{"compound": "amorphous InGaZnO4 of low density (5.24 g/cm³)", "system": "O atom (bonded to 2 Ga and 1 Zn at 1.84 to 2.06 Å), defect-free, quenched sample 8", "method": "LAK on r²SCAN geometries", "remark": "such values missed their lab check; a learned potential made the glass", "quadrupole coupling C_Q of ¹⁷O [MHz]": 5.33}
{"compound": "cubic diindium trioxide", "system": "hydrogen replacing oxygen (H(O)), charge +1, no free-carrier scattering, 1e20 defects/cm³", "method": "HSE06 (partly with r²SCAN force constants) + T-matrix and Boltzmann transport", "remark": "the same calculation in r2SCAN missed its lab check on dopants that give free carriers; the defect's scattering is probably a little low; rough, as an atom is too loosely held to be harmonic", "lattice thermal conductivity at 200 K [W/(m K)]": 14.8, "lattice thermal conductivity at 400 K [W/(m K)]": 7.68, "lattice thermal conductivity at 600 K [W/(m K)]": 5.47}
{"compound": "C (carbon)", "space_group": "Fd-3m", "system": "substitutional magnesium (Mg(C)), charge -2, no free-carrier scattering, 1e20 defects/cm³, 300 K, relaxation-time approximation", "method": "PBEsol (partly with r²SCAN force constants) + T-matrix and Boltzmann transport", "remark": "the same calculation in r2SCAN missed its lab check on dopants that give free carriers; from a small supercell, whose images affect the defect strongly", "phonon frequency (below which 50% of the heat is carried) [THz]": 5.3, "phonon mean free path (below which 50% of the heat is carried) [nm]": 1900}
{"compound": "bare Ru(0001) versus amorphous TiO2 with 4.1 OH per nm²", "system": "initial uptake of tricarbonyl(trimethylenemethane)ruthenium after the inhibitor trimethoxy(propyl)silane (100 Pa; a full layer wherever it stays), precursor at 10 Pa", "method": "transition-state theory on rev-vdW-DF2//r²SCAN+rVV10 (no better than guessing on published processes)", "remark": "this method missed its lab check on sticking probabilities; first steps on ideal surfaces, not a film's selectivity; one patch of a glass that a learned potential made; this approach missed its lab check on selectivity; uptake on Ru(0001) may be too high; uptake on TiO2 may be too high", "log10 of the uptake rate on Ru(0001) over that on TiO2 (150 °C)": 9.3, "log10 of the uptake rate on Ru(0001) over that on TiO2 (250 °C)": 7.4}
{"compound": "gas-phase DEA reaction CoOCl + e⁻ → CoCl + O⁻", "method": "PBE0-D3(BJ)//ωB97X-D3(BJ)", "remark": "not checked against measurements", "thermochemical threshold energy at 0 K [eV]": 2.78}
{"compound": "the reaction N(CH3)3* + O* → CH3N(CH2)CH3* + OH* on W(110)", "method": "rev-vdW-DF2", "C-H distance in the transition state (breaking bond) [Å]": 1.50, "H-O distance in the transition state (forming bond) [Å]": 1.17, "magnitude of the transition state's imaginary frequency (rigid slab) [cm-1]": 1087, "net Bader charge on the adsorbate in the transition state [e]": -1.09, "zero-point correction to the forward barrier [eV]": -0.15}
{"compound": "a-TiO2 slab with 4.1 surface OH per nm²", "system": "reaction SiMe3(NMe2) → SiMe3* + NMe2* (SiMe3(NMe2) = (dimethylamino)trimethylsilane), 1.46 nm² cell", "method": "r²SCAN+rVV10", "remark": "one patch of a glass that a learned potential made", "Si-O distance at the transition state (a bond that the reaction forms) [Å]": 1.89, "N-Ti distance at the transition state (a bond that the reaction forms) [Å]": 2.14, "Si-N distance at the transition state (a bond that the reaction breaks) [Å]": 2.06, "lower bound on the transition state's imaginary frequency [cm-1]": 54}
{"compound": "surface-bound AlCl on aluminum-terminated RuAl(100)", "method": "rev-vdW-DF2", "remark": "this method missed its lab check", "adsorption energy (negative if bound) [eV]": -1.45, "formation energy (against Al(s), HCl(g) and H2(g)) [eV]": -1.07}
{"compound": "BH2Cl adsorbed on Ni(111)", "method": "r²SCAN+rVV10//rev-vdW-DF2", "remark": "the same calculation in rev-vdW-DF2 missed its lab check on binding energies", "harmonic free energy of adsorption at 10 Pa (200 °C) [eV]": -1.01, "harmonic free energy of adsorption at 10 Pa (300 °C) [eV]": -0.75, "harmonic free energy of adsorption at 10 Pa (400 °C) [eV]": -0.50}
{"compound": "the gas-phase dissociation CClBr3 → CClBr2 + Br", "method": "B2GP-PLYP-D3(BJ)//ωB97X-D3(BJ)", "remark": "not checked against measurements", "bond dissociation energy at 0 K [eV]": 2.23}
{"compound": "initial intermediate in the aqueous H3PO4-mediated hydrolysis of the Si-N linkage in Si(NH2)2(OH)-NH2 (a molecular model of silicon nitride)", "system": "3 further explicit waters, etchant at 1 mol/L, associative path; at this point: adduct", "method": "ωB97M-V/SMD//B3LYP-D4", "Si-N Wiberg bond order (bond to the leaving group)": 0.44, "intrinsic atomic orbital charge on the central Si [e]": 1.77, "intrinsic atomic orbital charge on the leaving N [e]": -0.78}
{"compound": "amorphous oxide with a metal composition of In:Ga:Zn = 3:1:2", "system": "Ga atom (bonded to 5 O at 1.84 to 2.24 Å), defect-free, quenched sample 4", "method": "HSE06 on r²SCAN geometries", "remark": "such values missed their lab check; a learned potential made the glass", "quadrupole coupling C_Q of ⁷¹Ga [MHz]": 24.2}
{"compound": "metal-insulator-metal stack (amorphous HfO2, TiN(001) electrodes, O excess of 5.2 atoms/nm²)", "system": "Hf atom (bonded to 6 O at 2.00 to 2.31 Å and 1 F at 2.08 Å; bonded to the added F; 3.2 Å into the amorphous HfO2 from the electrode's outer plane) at interstitial F (2.5 Å into the amorphous HfO2 from the electrode's outer plane) in a stack", "method": "PBEsol ΔSCF on r²SCAN geometries", "remark": "atoms' shifts narrowly missed their lab check; one small model of the interface; the stack has a lower, rebuilt form; includes a wider rearrangement of the stack; atoms move off their sites; the shift's zero is unsure by a few tenths of an eV; the frozen core made Hf's shifts 21% too large in test molecules", "core-level Hf 4f binding-energy shift (relative to the mean line 3 to 5.5 Å from the metal in the amorphous HfO2 without the defect) [eV]": -0.13, "initial-state part of the Hf 4f shift (relative to the mean line 3 to 5.5 Å from the metal in the amorphous HfO2 without the defect) [eV]": -0.13, "final-state (screening) part of the Hf 4f shift (relative to the mean line 3 to 5.5 Å from the metal in the amorphous HfO2 without the defect) [eV]": 0.00}
{"compound": "magnesium replacing aluminum paired with oxygen replacing nitrogen at the 180-degree domain wall on (21-30) in wurtzite AlN", "system": "an IDB* with a kink every 2½ cells, whose step moves those kinks, charge 0, defect at (0.333, 0.667, 0) and (0.333, 0.667, -0.5) of the non-polar parent's cell, one defect per 82 Å² of wall", "method": "r²SCAN+rVV10", "remark": "not checked against measurements", "barrier for the wall to step through the defect (easier direction) [eV]": 0.509, "barrier for the wall to step through the defect (harder direction) [eV]": 0.808, "highest overall climb for the wall to pass the defect (easier direction) [eV]": 1.220, "highest overall climb for the wall to pass the defect (harder direction) [eV]": 1.619, "barrier for the same area of wall without the defect [eV]": 1.025}
{"compound": "In-doped rocksalt Al0.67Sc0.33N with 2.08% of the cation sites substituted", "system": "stress-free, one quasi-random Al31Sc16InN48 cell", "method": "LDA", "remark": "not checked against measurements", "lattice constant a [Å]": 4.191}
{"compound": "H-passivated Ge(100)-2×1 surface made up of H–Ge–Ge–H dimers", "system": "band of the Hf-N stretch of N bonded to two C and Hf (mixed with the rock of CH3 bonded to C; the higher in wavenumber of 2 such; one mode per cell) at the reacting site after the step Ge-H* + Hf(NEtMe)4 → Ge-Hf(NEtMe)3* + HNEtMe, 1.3 nm² cell", "method": "GGA-PBEsol", "remark": "not checked against measurements; the product may have lower forms", "infrared intensity (per cell, field normal to the surface) [km/mol]": 9.2}
{"compound": "bare cubic TaN(100), distorted", "system": "O atom (bonded to H and C, and to Ta of the surface; donating an H bond to O) of intact adsorbed hexafluoroacetylacetone (enol), coverage 0.65 per nm²", "method": "r²SCAN ΔSCF on r²SCAN+rVV10 geometries", "remark": "its lab check passed, but had no case like this; the thin slab distorts; the surface is metastable, as it has a lower form; the slab is probably too thin, so it may be 0.4 eV off", "core-level O 1s binding energy (from the Fermi level, calibrated to one measured line) [eV]": 533.80}
{"compound": "the gas-phase dissociative electron attachment e⁻ + RhBr(CO)2 → Rh(CO)2⁻ + Br", "method": "r²SCAN-D4//ωB97X-D3(BJ)", "remark": "not checked against measurements", "thermochemical threshold energy at 0 K [eV]": 1.11}
{"compound": "a-SiO2 slab with 4.1 surface OH per nm²", "system": "tricarbonyl(trimethylenemethane)ruthenium adsorbed on a full inhibitor layer of butyltrihydroxysilane (bound by Si(nBu)(OH)3 + H* → SiC4H11O2* + H2O; 2.8 per nm²), less one molecule per cell,, 1.45 nm² cell", "method": "transition-state theory on HSE06-D3(BJ)//r²SCAN+rVV10", "remark": "not checked against measurements; one patch of a glass that a learned potential made; the slab has a lower form; with estimated vibrations", "Arrhenius activation energy of molecular desorption (250 °C) [eV]": 0.55, "log10 of the rate constant of molecular desorption in s⁻¹ (150 °C)": 11.0, "log10 of the rate constant of molecular desorption in s⁻¹ (250 °C)": 12.3}
{"compound": "gaseous dimethylsilane (SiH2Me2)", "system": "Si atom (bonded to 2 H and 2 C), isolated molecule", "method": "PBEsol ΔSCF on r²SCAN+rVV10 geometries", "core-level Si 2p3/2 binding energy (from the vacuum level, calibrated to one measured line) [eV]": 106.29, "core-level Si 2p3/2 binding-energy shift (relative to Si bonded to 4 H in gaseous SiH4) [eV]": -0.81}
{"compound": "hydrogenated amorphous silicon carbon nitride (SiCN:H) with 21 at.% H (model composition Si46N32C26H28)", "system": "reaction Si-C + H2O → Si-OH + H-C of one molecule with one Si-C bond, at one 1.92 Å bond picked as typical, with the attacked Si bonded to 1 H, 1 N and 2 C, and the leaving C to 4 Si at angles of 97°, 111° and 119° to the bond", "method": "PBE0-D3(BJ) on r²SCAN+rVV10 geometries", "remark": "barely checked against measurements; the glass is a bond-switching model; this glass's gap and easiest reactions may be those of defects; probably about 0.2 eV too low, to judge by coupled cluster on molecules", "transition-state energy (relative to the free gas and the empty glass) [eV]": 1.13, "activation barrier (from the molecule's lowest state beside the bond) [eV]": 1.65}
{"compound": "amorphous indium gallium oxide with an atomic In:Ga ratio of 3:1", "system": "In atom (bonded to 5 O and 1 H; to 5 O without the defect; 2.04 Å from the defect) at an O vacancy holding one H (charge +1; as H on metal; the missing O was bonded to 3 In; nearest metals In at 2.0 Å, In at 2.1 Å, In at 2.2 Å, In at 3.7 Å and In at 3.7 Å)", "method": "r²SCAN", "remark": "such values missed their lab check, which had only other elements; a learned potential made the glass; the sign means little, as η is near 1", "quadrupole coupling C_Q of ¹¹⁵In [MHz]": -342, "field-gradient asymmetry η": 0.95}
{"compound": "Si(NH2)2F-NHSiH3 + HF reaction in water (Si–N bond breaking, silicon nitride cluster model)", "system": "4 further explicit waters, etchant at 1 mol/L, associative path", "method": "LC-ωPBE-D3(BJ)/SMD//B3LYP-D4", "remark": "this method missed its lab check; the change with temperature is unreliable; probably overstates the barrier, as another protonated group would leave first; ωB97M-V's Si-N barriers are far below those from measured etch rates", "log10 of the Eyring rate per bond in s⁻¹ (80 °C, 1 mol/L of etchant)": 4.4}
{"compound": "CH3CHCH* dissociation to CH2CHCH* + H* on Si-terminated PtSi(011) (cell axes ordered b < a < c)", "method": "optB88-vdW//rev-vdW-DF2", "remark": "not checked against measurements", "reaction energy (each species adsorbed separately) [eV]": -0.62}